Calculated properties

1. TlBiSTe [R3m]: ωB97X calculated lowest direct bandgap 4.443 eV
2. La6Co2Mn intermetallic [P-31m, #162]: HISS (remark: doubtful) average DOS within approximately ±0.2 eV of the Fermi level 0.698 states/eV per atom